Computed values

rev-vdW-DF2 run on CH2CH2OH adsorbed on Mo(110) finished: d_O–H of the adsorbed species = 0.98 Å
rev-vdW-DF2 run on H2O adsorbed on the Si-terminated CoSi2(111) surface precovered with 16.1 Si atoms/nm², periodic surface cell of 1.12 square nanometres finished: d_O–H of the adsorbed species = 0.98 Å
rev-vdW-DF2 run on W(OH)F4 adspecies on the Si termination of tetragonal WSi2(112) (remark: some starts fell apart, so it may be short-lived) finished: d_O–H of the adsorbed species = 0.98 Å